CaO4Sn2Zn in I4mm, biaxially strained by +2% in the (001) plane; PBE+D3(BJ); ⟨σ_∥⟩ (tension positive): 2.251 GPa
AuCuSn8 in C222, biaxially strained by +0.5% in the (001) plane; PBE (remark: doubtful); ⟨σ_∥⟩ (tension positive): 0.426 GPa
In3AlSb4 in Cm, +3% biaxial strain in the (010) plane; r²SCAN; ⟨σ_∥⟩ (tension positive): 2.562 GPa
GeSi9 in R3m, biaxially strained by -3% in the (0001) plane; LDA; ⟨σ_∥⟩ (tension positive): -7.218 GPa
BaHfSi3O9 in P-6c2, +1.6% biaxial strain in the (0001) plane; r²SCAN; ⟨σ_∥⟩ (tension positive): 2.809 GPa
Ge3N4 in P31c, +1.5% biaxial strain in the (0001) plane; LDA; ⟨σ_∥⟩ (tension positive): 5.412 GPa
HgSeTeZn in P3m1, biaxially strained by -1.5% in the (11-20) plane; rev-vdW-DF2; ⟨σ_∥⟩ (tension positive): -1.000 GPa
GeN8Si5 in Pm, biaxially strained by +1% in the (001) plane; PBEsol; ⟨σ_∥⟩ (tension positive): 4.296 GPa
NbO5Ta in Pm, biaxially strained by +2% in the (001) plane; PBEsol; ⟨σ_∥⟩ (tension positive): 9.118 GPa
MoN5Ti4 in R-3m, biaxially strained by +1% in the (0001) plane; PBE; ⟨σ_∥⟩ (tension positive): 4.937 GPa
ilmenite cadmium metastannate, biaxially strained by +4.5% in the (11-20) plane; PBEsol; ⟨σ_∥⟩ (tension positive): 7.822 GPa
CuGe2SrZn in I-4m2, biaxially strained by -0.75% in the (001) plane; PBEsol (remark: doubtful); ⟨σ_∥⟩ (tension positive): -0.987 GPa
Hg2Sb2Te5 in P-3m1, +1% biaxial strain in the (0001) plane; PBE+D3(BJ); ⟨σ_∥⟩ (tension positive): 0.570 GPa
S3Se2Te3W4 in Pm, +3% (001) biaxial strain, out-of-plane dimension fixed; rev-vdW-DF2; ⟨σ_∥⟩ (tension positive): 5.625 GPa
Ge3N8Si3 in P-6, biaxially strained by -1.5% in the (0001) plane; PBEsol; ⟨σ_∥⟩ (tension positive): -7.160 GPa
Ba2CaO12SrTi4 in I4/mmm, biaxially strained by +2% in the (110) plane; LDA; ⟨σ_∥⟩ (tension positive): 6.913 GPa
Cd2GeO6Sn in R3, biaxially strained by +2.4% in the (0001) plane; PBE; ⟨σ_∥⟩ (tension positive): 6.922 GPa
ZnCdO2 in Cm, +2% biaxial strain in the (010) plane; PBE; ⟨σ_∥⟩ (tension positive): 2.886 GPa
BP in P-6m2, -2% biaxial strain in the (0001) plane; rev-vdW-DF2; ⟨σ_∥⟩ (tension positive): -11.45 GPa
HfSi2O6 in C222, -1.6% biaxial strain in the (100) plane; PBE; ⟨σ_∥⟩ (tension positive): -2.246 GPa
In2SeS in Pm, +1.2% biaxial strain in the (001) plane; CHGNet 0.3.0+D3(BJ) (machine-learned potential); ⟨σ_∥⟩ (tension positive): 0.499 GPa
zinc-blende cadmium(II) telluride in F-43m, +2% (111) biaxial strain, out-of-plane dimension fixed; PBE; ⟨σ_∥⟩ (tension positive): 1.516 GPa
MgSe6Zn5 in P3m1, +1.6% (10-10) biaxial strain, out-of-plane dimension fixed; LDA; ⟨σ_∥⟩ (tension positive): 2.339 GPa
NbS3SeW in C2/m, +1.5% (100) biaxial strain, out-of-plane dimension fixed; GFN1-xTB (tight binding); ⟨σ_∥⟩ (tension positive): 2.402 GPa
Hf3ZrO8 in Pmm2, +1.5% biaxial strain in the (010) plane; PBEsol; ⟨σ_∥⟩ (tension positive): 4.033 GPa
AlGa2InSb4 in Pm, biaxially strained by -1.6% in the (001) plane; PBE (remark: doubtful: the k-mesh, or the interpolation on it, may be too coarse); ⟨σ_∥⟩ (tension positive): -1.504 GPa
CsRbSn2Br6 in P4/mmm, +3% biaxial strain in the (100) plane, other dimensions held; PBE; ⟨σ_∥⟩ (tension positive): 1.239 GPa
O8Si3Sn in C2, biaxially strained by +1.5% in the (001) plane; MACE-MPA-0 (machine-learned potential); ⟨σ_∥⟩ (tension positive): 1.182 GPa
SrBaTi2O6 in P4/mmm, +2% biaxial strain in the (001) plane, other dimensions held; PBEsol; ⟨σ_∥⟩ (tension positive): 7.831 GPa
O8VWZr2 in Cmmm, biaxially strained by -1.5% in the (001) plane; MACE-MPA-0 (machine-learned potential); ⟨σ_∥⟩ (tension positive): -3.659 GPa
BaZnOSe in Pm, +3% biaxial strain in the (001) plane; PBE; ⟨σ_∥⟩ (tension positive): 1.585 GPa
CuSe in Cmcm, +0.8% biaxial strain in the (001) plane; PBEsol (remark: doubtful); ⟨σ_∥⟩ (tension positive): 1.551 GPa